DFT results

According to DFT-r2SCAN, Sr substituting for Ca in CaMgLa2 (P4/mmm) (1 in 8) has a lattice constant a of 4.051 Å, a lattice constant c of 8.846 Å, a mean distance from the doped site to its 14 nearest neighbours of 4.008 Å and a change in volume per atom of 1.025 %.
At the Stillinger-Weber (force field) level, ordered Zn<sub>0.5</sub>Hg<sub>0.5</sub>Se<sub>0.125</sub>S<sub>0.125</sub>Te<sub>0.75</sub> (Cm, No. 8) shows a transverse speed of sound in a polycrystal of 1.608 km/s and an elastic Debye temperature of 174.7 K.